Computed values

formula, case, functional, remark, "log10 θeq of the intact molecule at 250 °C, neglecting reactions"
clean Ru(0001), "tetrakis(tert-butoxo)hafnium adsorbed on a full inhibitor layer of 3-hexyne (bound by hexyne → C6H9* + ½ H2; 3.2 per nm²), 10 Pa gas pressure, 1.57 nm² cell", transition-state theory on rev-vdW-DF2//r²SCAN+rVV10, not checked against measurements; with estimated vibrations, -9.7
"methylated amorphous SiO2 (a model of SiOCH), with 2.8 Si-CH3 and 1.4 OH per nm²", "HfI4 adsorbed, 1.45 nm² cell, gas at 10 Pa", transition-state theory on rev-vdW-DF2//r²SCAN+rVV10, not checked against measurements; one patch of a glass that a learned potential made; the slab may have a lower form, -7.8
"amorphous Si3N4 film surface with NH2 and NH site densities of 4.3 and 4.3 nm⁻², respectively", "Mo(CO)6 adsorbed on a full inhibitor layer of CF3COOH (bound by CF3COOH + NH2* → C2O2F3* + NH3; 3.4 per nm²), less one molecule per cell,, 10 Pa gas pressure, 1.16 nm² cell", transition-state theory on r²SCAN+rVV10, not checked against measurements; one patch of a glass that a learned potential made; the slab has a lower form; with estimated vibrations, -6.7
O-terminated TiN(111) with 1 ML O on the sites of the next N layer and H on 1/3 of the O atoms, "aniline adsorbed, 10 Pa gas pressure, 0.93 nm² cell", transition-state theory on r²SCAN+rVV10, not checked against measurements, -5.1
amorphous Al2O3 with 7.2 OH per nm², "tricarbonyl(cycloheptatriene)molybdenum adsorbed on a full inhibitor layer of ethanol (bound by EtOH + OH* → C2H5O* + H2O; 5.4 per nm²), 1.11 nm² cell, gas at 10 Pa", transition-state theory on optB88-vdW//r²SCAN+rVV10, not checked against measurements; one patch of a glass that a learned potential made; the slab has a lower form; with estimated vibrations, -6.6
amorphous HfO2 with 6.7 OH/nm², "CF3COOH adsorbed, 10 Pa gas pressure, 1.19 nm² cell", transition-state theory on HSE06-D3(BJ)//r²SCAN+rVV10, not checked against measurements; one patch of a glass that a learned potential made, -3.9
clean W(110), "HfCl4 adsorbed on a full inhibitor layer of N,N-dimethylaniline (bound by PhNMe2 → C8H10N* + ½ H2; 2.0 per nm²), less one molecule per cell,, 10 Pa gas pressure, 1.48 nm² cell", transition-state theory on optB88-vdW//r²SCAN+rVV10, not checked against measurements; with estimated vibrations, 0.0